Computed values

MACE-MPA-0 (machine-learned potential) run on chalcopyrite AgInTe2, (100)-plane biaxial strain: -0.8% finished: ΔE vs. the undeformed cell = 0.430 meV atom⁻¹, average in-plane stress (σ_xx + σ_yy)/2 (tensile > 0) = -0.247 GPa
BEEF-vdW run on geikielite (MgTiO3), under biaxial strain of +3% in the (11-20) plane, other dimensions fixed finished: ΔE vs. the undeformed cell = 18.83 meV atom⁻¹, average in-plane stress (σ_xx + σ_yy)/2 (tensile > 0) = 9.208 GPa
r2SCAN run on rutile GeO2, +1% [110] uniaxial strain finished: ΔE vs. the undeformed cell = 1.278 meV atom⁻¹, σ (uniaxial, tension positive) = 4.361 GPa
r2SCAN run on ZnN6 (C2), +3% uniaxial strain along [100], other dimensions held finished: ΔE vs. the undeformed cell = 1.458 meV atom⁻¹, σ (uniaxial, tension positive) = 1.084 GPa